Calculated properties

a single Ru adatom on two layers of pseudomorphic Cu on Ru(0001)
functional: transition-state theory on PBEsol
remark: not checked against measurements; the adatom is metastable, as it's lower once it enters or rearranges the surface; the added element's arrangement is assumed; the prefactor is assumed, and may be tenfold off
single-path hopping rate in the most favourable direction at 25 °C: 1.5e+06 s⁻¹
single-path hopping rate in the most favourable direction at 100 °C: 3.9e+07 s⁻¹
single-path hopping rate in the most favourable direction at 250 °C: 1.8e+09 s⁻¹
single-path hopping rate in the most favourable direction at 400 °C: 1.6e+10 s⁻¹

individual H atom on the (111) surface of Cu
functional: transition-state theory on PBEsol with r2SCAN+rVV10's prefactor
remark: the same calculation in r2SCAN+rVV10 missed its lab check on barriers
single-path hopping rate in the most favourable direction at 25 °C: 6.9e+10 s⁻¹
single-path hopping rate in the most favourable direction at 100 °C: 2e+11 s⁻¹
single-path hopping rate in the most favourable direction at 250 °C: 7.1e+11 s⁻¹

W/Nb(2 ML)/W(110) with the overlayer pseudomorphic, single adatom
functional: transition-state theory on r2SCAN+rVV10
remark: not checked against measurements; the added element's arrangement is assumed
single-path hopping rate in the most favourable direction at 25 °C: 720000 s⁻¹
single-path hopping rate in the most favourable direction at 100 °C: 1.3e+07 s⁻¹
single-path hopping rate in the most favourable direction at 250 °C: 3.6e+08 s⁻¹
single-path hopping rate in the most favourable direction at 400 °C: 2.3e+09 s⁻¹

a single Ru adatom on Ta(110) with Zr in a quarter of its top layer
functional: transition-state theory on RPBE with r2SCAN+rVV10's prefactor
remark: not checked against measurements; the added element's arrangement is assumed
single-path hopping rate in the most favourable direction at 25 °C: 6.8e-10 s⁻¹
single-path hopping rate in the most favourable direction at 100 °C: 1.5e-05 s⁻¹
single-path hopping rate in the most favourable direction at 250 °C: 1.3 s⁻¹
single-path hopping rate in the most favourable direction at 400 °C: 730 s⁻¹

individual Rh atom on the (100) surface of Mo
functional: transition-state theory on r2SCAN+rVV10 with PBEsol's prefactor
remark: this method missed its lab check on barriers; the slab's magnetism may be an artefact
single-path hopping rate in the most favourable direction at 25 °C: 0.00056 s⁻¹
single-path hopping rate in the most favourable direction at 100 °C: 0.77 s⁻¹
single-path hopping rate in the most favourable direction at 250 °C: 2900 s⁻¹
single-path hopping rate in the most favourable direction at 400 °C: 280000 s⁻¹